DFT results

PdAg3 (P-6m2, no. 187) by MACE-MPA-0 (machine-learned potential) → formation energy 0.0 eV/atom
CoCuSi2 (Pmn21), (010) surface, 15.6 Å film by GGA-PBE → work function 4.7 eV
Ga4Al2PN5 (C2) by r2SCAN meta-GGA (remark: doubtful) → hole mass (harmonic mean over directions) 0.435 m_e
rubidium bromide (Pm-3m, no. 221), (110) face, 22.4 Å thick film by PET-MAD-S 1.6 (machine-learned potential) → surface energy 0.2 J/m2